Computed values

Within r2SCAN, a neutral vacant beryllium site (site 2 of 2) in C14 Be₂W (space group P6₃/mmc, #194) (36-atom supercell) is found to have a near-Fermi-level density of states (DOS, window half-width ≈ 0.4 eV) of 0.253 states/eV per atom. Within r2SCAN, Hf₂CoGe₂(100) (space group P4/mbm, #127) (9.3 Å thick) is found to have a surface formation energy of 1.78 J/m2.